Calculated properties

CsLiHgTe2 (Cmme) by HSE → theoretical electronic band gap 2.52 eV
Sr4SnSi2GeO12 (P1) by GGA-PBEsol → theoretical electronic band gap 2.85 eV
Ga₂BAs₃ (P3m1, No. 156) by HSE → theoretical electronic band gap 0.84 eV
rock-salt MgSe by LDA → theoretical electronic band gap 1.65 eV; vs experiment: MgSe (zincblende, F-43m): band gap = 4.0 eV
NaPbCl₃ (Pm, No. 6) by HSE → theoretical electronic band gap 4.44 eV
Ag₃Cd₂BiO₆ (C2/m, No. 12) by HSE12 (remark: doubtful) → theoretical electronic band gap 1.29 eV
CuHg₂GaS₄ (I-4, No. 82) by HSE → theoretical electronic band gap 1.04 eV
La₃AgN₃ (P4/mmm, No. 123) by BEEF-vdW → theoretical electronic band gap 0.00 eV
SrP (P-6m2, No. 187) by r²SCAN → theoretical electronic band gap 0.73 eV
W2IrAg (Pmmm) by r²SCAN → theoretical electronic band gap 0.00 eV
Nb₇V (I4/mmm, No. 139) by HSEsol → theoretical electronic band gap 0.00 eV
antiperovskite Sr3SnO (Pm-3m) by HSEsol (remark: doubtful: the gap is so narrow that the bands may be crossed or inverted) → theoretical electronic band gap 0.13 eV
Pt₃Cu (I4/mmm, No. 139) by LDA → theoretical electronic band gap 0.00 eV
Li₃BrICl (Cc, No. 9), (100) biaxial strain, ε = -1.5% by HSE → theoretical electronic band gap 5.47 eV
Rh₆Cu₃Sn₂Si (Immm, No. 71) by GGA-PBEsol → theoretical electronic band gap 0.00 eV
ordered AlP₀.₄As₀.₆ (I-4m2, No. 119) by N12-SX → theoretical electronic band gap 2.24 eV